Computed values

At the DFT (r2SCAN) level, TaMo (space group Pm-3m) (remark: doubtful: it includes the strain energy of another functional's geometry) shows an energy of mixing from Mo and Ta in the Im-3m structure of -196.2 meV/atom.
At the r2SCAN+D3(BJ) level, a freestanding sheet of Sn2S3Se (space group Pmn21) (1-layer) (remark: doubtful) shows an electron affinity of 5.18 eV.